DFT results

Compound; Space group; Case; Theory; Remark; Result
3C-SiC (space group F-43m) with 0.926% of the Si atoms replaced by Bi (4.5×10²⁰ cm⁻³); -; periodic array of neutral dopants, at the undoped r2SCAN lattice; r2SCAN meta-GGA; not checked against measurements; spin-orbit-induced change in the band-filling energy EF − Ec of the undoped host at equivalent rigid-band electron doping -0.001 eV
N-N bond scission in adsorbed N2 to give 2 N* on Rh(211); -; -; optB88-vdW//rev-vdW-DF2; the same calculation in rev-vdW-DF2 missed its lab check; "energy barrier for the surface reaction from the adsorbed initial state 1.29 eV; transition-state energy referenced to the vapour-phase reactant 0.47 eV"
Hf0.5Zr0.5O2:Ga (6.25 cat%) in the monoclinic P21/c phase with compensating V_O on 1.56% of sites; -; clamped to the polar phase's (001) plane at -2% biaxial strain, in its own lowest orientation, one quasi-random Hf15Zr15Ga2O63 cell; DFT (PBEsol); not checked against measurements; "shortest pseudocubic lattice parameter 4.923 Å; intermediate pseudo-cubic cell parameter 5.131 Å; longest edge of the pseudocubic cell 5.352 Å"
β-Ga2O3; C2/m; substitutional Ti on the Ga site adjacent to substitutional C on the O site, in its lowest form at each charge; DD-r2SCAN; "its two charges lie on unlike sites or axes; not checked against measurements"; "transition level (1+/1-) above Ev 3.94 eV; rate of change with pressure of ET − EV for the (+1/-1) level 11 meV/GPa; pressure derivative of the (+1/-1) level depth below the conduction-band minimum 34 meV/GPa"
Zr-substituted anatase TiO2 (5 Zr on Ti sites per 8 formula units); -; one quasi-random cell, stress-free, space group P2, the ideal anatase cell's axes a ≤ b, single domain at 0 K and fixed strain; DFT-LDA; the same calculation in r2SCAN+rVV10 missed its lab check; "effective k value along b over ±1 MV/cm 25.4; b-axis induced polarization at E = 1 MV/cm (stiffer bias polarity) 2.15 μC cm⁻²; stored energy density at 1 MV/cm along the b axis for the stiffer field polarity 1.07 J/cm³; change in polarization on applying 1 MV/cm along the softer of the ±b directions 2.17 μC cm⁻²; b-axis energy storage density (ESD) at 1 MV/cm in the softer sense 1.09 J/cm³"
rutile TiO2 with 1 Ti replaced by Y and 1 O by Cl in a supercell of 8 formula units; -; lowest arrangement found, stress-free, space group Cm, the ideal rutile cell's axes a ≤ b, single domain at 0 K and fixed strain; r2SCAN+rVV10 with PBEsol's Born charges and ε∞; "this method missed its lab check; a very soft mode makes the permittivity uncertain along one axis; the cell is polar, so this may be a frozen ferroelectric's response; its symmetry isn't settled; undoped rutile TiO2 comes out much too soft"; "directionally averaged static relative permittivity εr 76.7; static εr (E ∥ a) 93.5; static dielectric tensor component εbb 94.2; total (ionic + electronic) dielectric constant in the c direction 42.4"
Hf0.5Zr0.5O2:La (6.25 cat%) in the monoclinic P21/c phase with compensating V_O on 1.56% of sites; -; clamped to the polar phase's (001) plane at 0% biaxial strain, in its own lowest orientation, one quasi-random Hf15Zr15La2O63 cell; r2SCAN+rVV10; not checked against measurements; "shortest pseudocubic lattice parameter 5.066 Å; intermediate pseudo-cubic cell parameter 5.274 Å; longest edge of the pseudocubic cell 5.281 Å"
fourth transition state in the aqueous cleavage of the Si-N bond of Si(NH2)F2-NHSiH3 (a cluster model of silicon nitride) by acid hydrolysis with H3O⁺; -; "3 further explicit waters, etchant at 1 mol/L, associative path; at this point: Si-O forms"; B3LYP-D4/C-PCM; -; "silicon–nitrogen separation along the bond to the leaving group 1.934 Å; magnitude of the imaginary vibrational frequency 80 cm-1; internuclear distance of the nascent Si–O bond 2.777 Å; ∠(incoming group···central atom–leaving group) 83 deg"